{"formula": "HfPtS2Se2", "sg": "P2/m", "xc": "PBE+D3(BJ)", "average of the 6 shortest interatomic distances from the Hf site [Å]": 2.584}
{"formula": "NbMoS4", "case": "sheet", "xc": "PBE", "DOS near E_F (about ±0.2 eV) [states/eV per atom]": 0.484}
{"formula": "PtWTe4", "sg": "P2/m", "xc": "rev-vdW-DF2", "cell volume per atom [Å³ per atom]": 26.2}
{"formula": "Ba2FeTaO6", "sg": "P4/mmm", "case": "using the Ba2ScTaO6 cell parameters", "xc": "PBEsol", "average nearest-neighbour interatomic distance [Å]": 2.164, "average of the 6 shortest interatomic distances from the Fe site [Å]": 2.087}
{"formula": "hexagonal WC", "sg": "P-6m2", "case": "biaxial ε_∥ = -1.5%, (0001) plane", "xc": "PBE", "softest optical mode frequency at q = 0 (negative if unstable) [1/cm]": 580.2}
{"formula": "AlCu", "sg": "Pm-3m", "xc": "r2SCAN", "DOS near E_F (about ±0.2 eV) [states/eV per atom]": 0.287, "energy per atom referenced to the C2/m structure [meV/atom]": 70.53}
{"formula": "NiAgCu4Al2", "sg": "R3m", "case": "uniaxially strained by -0.8% along [11-20]", "xc": "PET-OMat-S (machine-learned potential)", "cell volume per atom [Å³ per atom]": 13.0}
{"formula": "Ho3Fe2Ga9", "sg": "C2/m", "xc": "PBE", "unit-cell edge length a [Å]": 12.99, "b-axis lattice constant [Å]": 9.419, "cell parameter along the c axis [Å]": 4.228, "angle between the a and c axes of the conventional cell [°]": 108.8}